Calculated properties

According to DFT (PBE), the Va_Hf^× defect in a sheet of HfSSe (36-atom simulation cell, biaxially strained in-plane by +2.4%) (remark: doubtful) has a WF of 6.16 eV.

According to DFT (PBEsol), CoNiSi4(1 0 1) surface (space group P4/mmm, tetragonal) (d_slab = 12.3 Å) has a WF of 4.96 eV.

At the PBE+D3 level, the (11-20) surface of HgIn (space group R-3m) (7.4 Å film) shows a WF of 4.02 eV.

At the DFT (PBEsol) level, a sheet of HfSTe (remark: doubtful) shows a WF of 4.78 eV.